B2 AlPd (Pm-3m) by DFT-LDA -> electronic DOS in a window of about ±0.4 eV centered on the Fermi energy 0.338 states/eV per atom
AgCr<sub>2</sub>CuSe<sub>8</sub>Sn<sub>2</sub> (Imm2) by r²SCAN -> electronic DOS in a window of about ±0.4 eV centered on the Fermi energy 0.181 states/eV per atom, spin polarization ratio near the Fermi energy 15.43 %, highest spin magnetic moment among all atomic sites 3.124 μ_B, mixing enthalpy with respect to Imma CuCrSnSe<sub>4</sub> and Imma AgCrSnSe<sub>4</sub> 6.456 meV atom⁻¹
CuSe<sub>2</sub>Y (P2<sub>1</sub>/c) by HSE -> calculated widest band gap in the vicinity of the Fermi level 1.811 eV, calculated E<sub>LUMO</sub> − E<sub>HOMO</sub> 1.811 eV
CsHg2GaSe4 (I222), (100) surface, 13.3 Å film by GGA-PBEsol -> calculated smallest valence-to-conduction band gap at the same k-point 1.663 eV
RuCoPbO6 (P312), (11-20) surface, 5.0 Å film by HSEsol -> calculated band-gap energy 1.86 eV
FeO<sub>6</sub>Pb<sub>2</sub>Ta (I4/m) by GGA-PBEsol (remark: not the ground state; without LO-TO splitting) -> highest phonon wavenumber at q = 0 (without LO–TO splitting) 787 cm⁻¹
O<sub>12</sub>SeW<sub>3</sub> (C2) by GGA-PBEsol -> mixing enthalpy with respect to P6322 SeO<sub>3</sub> and P6322 WO<sub>3</sub> 3.775 meV atom⁻¹
Nb5Al (C2/m), Sn substituting for Al, 1 in 4 by GGA-PBEsol -> energy of substitution -0.08 eV